Formula, Symmetry, System, Theory, Remark, "Equilibrium activation energy Q for diffusion via Al vacancies in the Sc-rich limit, measured from its lowest-energy site [eV]", "Equilibrium activation energy for diffusion by the Al vacancy mechanism, relative to its most stable site (Al-rich limit) [eV]"
ScAl, "Pm-3m, No. 221", "Ni impurity, chemical-potential range limited by precipitation of the pure elements or by vacancies forming spontaneously, without other compounds as competing phases", PBEsol on r2SCAN geometries, the same calculation in r2SCAN missed its lab check; this route is in doubt, 2.72, 4.53